First-principles data

Q: What does PET-OMAD-S (machine-learned potential) give for HfTiGe2Si2 (C2)?
A: The isotropic shear modulus μ (Hill approximation) is 87.34 GPa, the E_VRH is 212.7 GPa, the ν (Hill average) is 0.217, the longitudinal wave velocity of the polycrystalline aggregate is 5.656 km s⁻¹, the vt (polycrystal) is 3.399 km s⁻¹ and the Debye temperature from elastic constants is 447.4 K.

Task: estimate the MACE-MPA-0+D3(BJ) (machine-learned potential) result for CuMn₂InS₄ (I-42m).
Answer: isotropic shear modulus μ (Hill approximation) 14.10 GPa, E_VRH 39.41 GPa, ν (Hill average) 0.397, longitudinal wave velocity of the polycrystalline aggregate 4.477 km s⁻¹, vt (polycrystal) 1.849 km s⁻¹ and Debye temperature from elastic constants 225.9 K

Q: What does PBEsol give for Au2HgGeS2Te2 (C2)?
A: The isotropic shear modulus μ (Hill approximation) is 6.07 GPa, the E_VRH is 16.84 GPa, the ν (Hill average) is 0.386, the longitudinal wave velocity of the polycrystalline aggregate is 2.091 km s⁻¹ and the vt (polycrystal) is 0.901 km s⁻¹.

Q: What does SevenNet-0+D3(BJ) (machine-learned potential) give for CsKAg₂Te₂ (P-3m1)?
A: The isotropic shear modulus μ (Hill approximation) is 11.74 GPa, the E_VRH is 30.15 GPa, the elastic tensor component C11 is 60.24 GPa, the elastic tensor component C12 is 34.85 GPa, the elastic tensor component C13 is 8.47 GPa and the elastic tensor component C33 is 23.17 GPa.

Task: estimate the PBEsol result for CdHg₄SSe₄ (I-4m2).
Answer: isotropic shear modulus μ (Hill approximation) 14.70 GPa, E_VRH 40.38 GPa, elastic tensor component C11 78.93 GPa, elastic tensor component C12 33.15 GPa, elastic tensor component C13 47.83 GPa and elastic tensor component C33 63.31 GPa

Task: estimate the MACE-MPA-0 (machine-learned potential) result for InAl₂CNO (R-3m).
Answer: isotropic shear modulus μ (Hill approximation) 79.35 GPa, E_VRH 206.6 GPa, elastic tensor component C11 317.6 GPa, elastic tensor component C12 131.5 GPa, elastic tensor component C13 101.2 GPa and elastic tensor component C33 271.4 GPa

Q: What does PET-MAD-S 1.6 (machine-learned potential) give for K₂HfH₆ (P-62m)?
A: The isotropic shear modulus μ (Hill approximation) is 27.77 GPa, the E_VRH is 67.88 GPa, the elastic tensor component C11 is 73.48 GPa, the elastic tensor component C12 is 25.07 GPa, the elastic tensor component C13 is 12.88 GPa and the elastic tensor component C33 is 122.5 GPa.

Q: What does PET-MAD-S 1.6 (machine-learned potential) give for CsBa2TlI6 (R3)?
A: The isotropic shear modulus μ (Hill approximation) is 2.50 GPa, the E_VRH is 7.01 GPa, the elastic tensor component C11 is 16.62 GPa, the elastic tensor component C12 is 11.64 GPa, the elastic tensor component C13 is 9.40 GPa and the elastic tensor component C33 is 13.24 GPa.

Q: What does MACE-MPA-0 (machine-learned potential) give for Zr₃N (R-3c)?
A: The isotropic shear modulus μ (Hill approximation) is 55.63 GPa, the E_VRH is 146.7 GPa, the elastic tensor component C11 is 205.0 GPa, the elastic tensor component C12 is 102.5 GPa, the elastic tensor component C13 is 91.71 GPa and the elastic tensor component C33 is 231.3 GPa.

Q: What does PET-MAD-S 1.6 (machine-learned potential) give for BaCaF₄ (I4₁/amd)?
A: The isotropic shear modulus μ (Hill approximation) is 23.47 GPa, the E_VRH is 63.39 GPa, the elastic tensor component C11 is 119.7 GPa, the elastic tensor component C12 is 53.84 GPa, the elastic tensor component C13 is 48.92 GPa and the elastic tensor component C33 is 97.57 GPa.

Task: estimate the PBEsol result for Nowotny–Juza lithium zinc arsenide.
Answer: isotropic shear modulus μ (Hill approximation) 44.01 GPa, E_VRH 106.2 GPa, elastic tensor component C11 110.1 GPa, elastic tensor component C12 35.63 GPa and elastic tensor component C44 49.18 GPa

Q: What does MACE-MPA-0 (machine-learned potential) give for CaAg₄P₂ (R-3m)?
A: The isotropic shear modulus μ (Hill approximation) is 18.50 GPa, the E_VRH is 50.70 GPa, the elastic tensor component C11 is 112.3 GPa, the elastic tensor component C12 is 75.32 GPa, the elastic tensor component C13 is 36.23 GPa and the elastic tensor component C33 is 84.92 GPa.

Task: estimate the MACE-MPA-0 (machine-learned potential) result for Ag₃ScCl₆ (R-3).
Answer: isotropic shear modulus μ (Hill approximation) 8.31 GPa, E_VRH 23.10 GPa, elastic tensor component C11 52.01 GPa, elastic tensor component C12 33.95 GPa, elastic tensor component C13 25.53 GPa and elastic tensor component C33 43.87 GPa

Task: estimate the PBEsol result for Ga2AlSbTe3 (Cm).
Answer: isotropic shear modulus μ (Hill approximation) 20.06 GPa, E_VRH 49.83 GPa, ν (Hill average) 0.242, longitudinal wave velocity of the polycrystalline aggregate 3.351 km s⁻¹, vt (polycrystal) 1.954 km s⁻¹ and Debye temperature from elastic constants 207.0 K

Q: What does MACE-MPA-0 (machine-learned potential) give for RuRh₂Pd (P4/mmm)?
A: The isotropic shear modulus μ (Hill approximation) is 128.7 GPa, the E_VRH is 329.0 GPa, the elastic tensor component C11 is 469.1 GPa, the elastic tensor component C12 is 102.1 GPa, the elastic tensor component C13 is 184.2 GPa and the elastic tensor component C33 is 351.8 GPa.

Task: estimate the MACE-MPA-0 (machine-learned potential) result for Hf₂TiAl (P4/mmm).
Answer: isotropic shear modulus μ (Hill approximation) 54.89 GPa, E_VRH 144.4 GPa, elastic tensor component C11 171.5 GPa, elastic tensor component C12 110.8 GPa, elastic tensor component C13 114.9 GPa and elastic tensor component C33 154.0 GPa

Task: estimate the PET-OMAD-S (machine-learned potential) result for NaAgS (P63/mmc).
Answer: isotropic shear modulus μ (Hill approximation) 14.41 GPa, E_VRH 38.53 GPa, elastic tensor component C11 100.7 GPa, elastic tensor component C12 73.92 GPa, elastic tensor component C13 19.56 GPa and elastic tensor component C33 29.20 GPa

Q: What does PET-OMat-S (machine-learned potential) give for Hf3Ru2Cu (P4/mmm)?
A: The isotropic shear modulus μ (Hill approximation) is 74.72 GPa, the E_VRH is 194.8 GPa, the elastic tensor component C11 is 296.1 GPa, the elastic tensor component C12 is 98.87 GPa, the elastic tensor component C13 is 114.2 GPa and the elastic tensor component C33 is 241.6 GPa.

Task: estimate the PET-OMAD-S (machine-learned potential) result for Y4As3Sb (Cmmm).
Answer: isotropic shear modulus μ (Hill approximation) 43.28 GPa, E_VRH 108.3 GPa, ν (Hill average) 0.251, longitudinal wave velocity of the polycrystalline aggregate 4.716 km s⁻¹, vt (polycrystal) 2.721 km s⁻¹ and Debye temperature from elastic constants 307.9 K

Q: What does rVV10 give for Ga₄BrCl₃ (Cm)?
A: The isotropic shear modulus μ (Hill approximation) is 10.40 GPa, the E_VRH is 26.14 GPa, the maximum zone-centre vibrational frequency of the computational cell is 292.2 1/cm, the ΔH_mix relative to GaCl (Cmcm) and GaBr (Cmcm) is 2.748 meV per atom and the ν (Hill average) is 0.257.

Q: What does SevenNet-0 (machine-learned potential) give for Cu₂Al₂S₂TeSe (P1)?
A: The isotropic shear modulus μ (Hill approximation) is 22.35 GPa, the E_VRH is 60.01 GPa, the maximum zone-centre vibrational frequency of the computational cell is 374.3 1/cm, the ΔH_mix relative to CuAlSTe (Cc) and CuAlSSe (Cc) is 7.665 meV per atom, the ν (Hill average) is 0.343 and the longitudinal wave velocity of the polycrystalline aggregate is 4.642 km s⁻¹.

Q: What does MACE-MPA-0 (machine-learned potential) give for Mg2CdHgTe4 (Pm)?
A: The isotropic shear modulus μ (Hill approximation) is 8.99 GPa, the E_VRH is 23.39 GPa, the maximum zone-centre vibrational frequency of the computational cell is 238.5 1/cm, the ΔH_mix relative to MgCdTe₂ (Amm2) and MgHgTe₂ (Amm2) is -1.165 meV per atom, the ν (Hill average) is 0.301 and the longitudinal wave velocity of the polycrystalline aggregate is 2.533 km s⁻¹.

Task: estimate the MACE-MPA-0 (machine-learned potential) result for Pt2PdAl (Fmmm).
Answer: isotropic shear modulus μ (Hill approximation) 56.35 GPa, E_VRH 153.8 GPa, ν (Hill average) 0.365, longitudinal wave velocity of the polycrystalline aggregate 4.295 km s⁻¹, vt (polycrystal) 1.979 km s⁻¹ and Debye temperature from elastic constants 268.5 K

Task: estimate the Stillinger-Weber (force field) result for Hg4S3Te (Pmn21).
Answer: isotropic shear modulus μ (Hill approximation) 21.06 GPa, E_VRH 56.63 GPa, ν (Hill average) 0.345, longitudinal wave velocity of the polycrystalline aggregate 3.357 km s⁻¹, vt (polycrystal) 1.635 km s⁻¹ and Debye temperature from elastic constants 182.2 K